Calculated properties

Calculations on a freestanding (100)-oriented HfO2 thin film 6 cation layers thick, cut from the ferroelectric orthorhombic Pca2_1 phase (polar axis c, 1×2 cell, bare, doped with 2 N for O and 1 O vacancy per 51 Å² cell, dopants in the second cation layer) with r2SCAN+rVV10 (remark: not checked against measurements) yield a N solution energy E_sol (NH3 as source, H2O as by-product) of 3.219 eV per N and a change in vacuum-level discontinuity on dopant incorporation (surface near the dopants minus remote surface) of 0.24 eV. With LDA on r2SCAN+rVV10 geometries, we obtain for a freestanding (001)-oriented Hf0.5Zr0.5O2 thin film 6 cation layers thick, cut from the ferroelectric orthorhombic Pca2_1 phase (polar axis c, Hf and Zr in alternate planes, 1×2 cell, with 2 × (OH⁻ added on the positive face and H⁺ added on the negative face), doped with 2 N for O and 1 O vacancy per 53 Å² cell, dopants in the middle layers) (remark: not checked against measurements; includes the doped film's leaving its phase) a N solution energy E_sol (NH3 as source, H2O as by-product) of 2.644 eV per N.